Crystal	Space group	Case	Functional	Remark	Result
monoclinic WMoAs2I2	Pm	2D form, 1 layer	PBE+D3(BJ)	-	near-Fermi-level density of states (DOS, window half-width ≈ 0.2 eV) 0.426 states/eV per atom
AuCu	P-6m2	-	DFT (r2SCAN)	-	near-Fermi-level density of states (DOS, window half-width ≈ 0.2 eV) 0.285 states/eV per atom; mean magnitude of the group velocity on the Fermi surface 11.77 10⁵ m/s
tetragonal Si3C2Ge	I-4m2	(100) face, 9.8 Å film	PBE+D3(BJ)	-	near-Fermi-level density of states (DOS, window half-width ≈ 0.2 eV) 0.134 states/eV per atom
CaMnZn2	P4/nmm	(100) surface, 4.0 Å film	DFT (LDA)	-	near-Fermi-level density of states (DOS, window half-width ≈ 0.2 eV) 0.707 states/eV per atom; spin polarization near the Fermi level -43.49 %; largest on-site spin moment 3.316 Bohr magnetons
Cu3Al2	-	(001) film, about 10 Å thick ({103} on the underlying tetragonal axes), with Sn for the outermost Al	DFT (LDA)	doubtful	near-Fermi-level density of states (DOS, window half-width ≈ 0.2 eV) 0.304 states/eV per atom
trigonal NiAuSn2	P-3m1	(11-20) face, 4.2 Å film	DFT (PBE)	-	near-Fermi-level density of states (DOS, window half-width ≈ 0.2 eV) 0.433 states/eV per atom
trigonal HfTiTaN3	P3m1	(11-20) face, 6.1 Å film	DFT (LDA)	-	near-Fermi-level density of states (DOS, window half-width ≈ 0.2 eV) 0.556 states/eV per atom
HfZrTiN3	Imm2	(010) surface, 8.9 Å film	DFT (PBEsol)	-	near-Fermi-level density of states (DOS, window half-width ≈ 0.2 eV) 0.463 states/eV per atom
orthorhombic Ta2WSi6	C222	(001) face, 13.0 Å film	DFT (PBE)	-	near-Fermi-level density of states (DOS, window half-width ≈ 0.2 eV) 0.591 states/eV per atom
monoclinic RuRh	C2/m	-	DFT (PBEsol)	-	near-Fermi-level density of states (DOS, window half-width ≈ 0.2 eV) 1.109 states/eV per atom; mean magnitude of the group velocity on the Fermi surface 4.220 10⁵ m/s
tetragonal Ni2Cu3Al5	P4/mmm	-	DFT (PBE)	-	near-Fermi-level density of states (DOS, window half-width ≈ 0.2 eV) 0.225 states/eV per atom; G_VRH 56.43 GPa; Young's modulus E in the Hill approximation 148.7 GPa; single-crystal elastic constant C11 170.0 GPa; single-crystal elastic constant C12 117.8 GPa; single-crystal elastic constant C13 121.5 GPa
tetragonal NbRuCoAl	P4mm	(110) face, 8.7 Å film	DFT (PBEsol)	doubtful	near-Fermi-level density of states (DOS, window half-width ≈ 0.2 eV) 0.495 states/eV per atom
TiMoC	P3m1	(11-20) surface, 7.5 Å film	DFT (PBE)	-	near-Fermi-level density of states (DOS, window half-width ≈ 0.2 eV) 0.762 states/eV per atom
TiFeSb	-	(110)-cut slab, about 8 Å thick	DFT (LDA)	-	near-Fermi-level density of states (DOS, window half-width ≈ 0.2 eV) 0.977 states/eV per atom; spin polarization near the Fermi level -12.81 %; largest on-site spin moment 1.253 Bohr magnetons
trigonal barium disilicide	P-3m1	-	RPBE	-	near-Fermi-level density of states (DOS, window half-width ≈ 0.2 eV) 0.339 states/eV per atom; mean magnitude of the group velocity on the Fermi surface 5.541 10⁵ m/s
AgInSn	Cm	-	PBE+D3(BJ)	-	near-Fermi-level density of states (DOS, window half-width ≈ 0.2 eV) 0.430 states/eV per atom